Na3Cu(NO3)4 (R-3); r2SCAN+U+rVV10; magnetic moment: 0.0 μB per atom
silicon disulfide (C2/c); r2SCAN+rVV10; magnetic moment: 0.0 μB per atom
FeIr (Pm-3m); r²SCAN; magnetic moment: 0.0 μB per atom
LiUO3F (Pnma); r2SCAN+D4; magnetic moment: 0.0 μB per atom
GeMo2O6 (P42/mnm); r²SCAN; magnetic moment: 0.0 μB per atom
KIrS2 (P-3m1); r²SCAN; magnetic moment: 0.0 μB per atom
Na8Mg9Al6SiP16 (Cm); r²SCAN; magnetic moment: 0.0 μB per atom
PtCu6 (R-3m); r²SCAN; magnetic moment: 0.0 μB per atom
ScAu2In (P4/mmm); r²SCAN; magnetic moment: 0.0 μB per atom
Sc7Ni3Zn2 (C2/m); r²SCAN; magnetic moment: 0.0 μB per atom
Li2AgNbSi4O12 (P21); r²SCAN; magnetic moment: 0.0 μB per atom
Al2O3 (R-3m); r2SCAN+rVV10; magnetic moment: 0.0 μB per atom
Ti2Si (Fddd); r²SCAN; magnetic moment: 0.0 μB per atom
aluminum tantalate (P-421m); r²SCAN; magnetic moment: 0.0 μB per atom
Cu2Ti5O12 (P-1); r2SCAN+U+rVV10 (remark: the magnetic order is undecided); magnetic moment: 0.1 μB per atom
NaMgN (P4/nmm); r²SCAN; magnetic moment: 0.0 μB per atom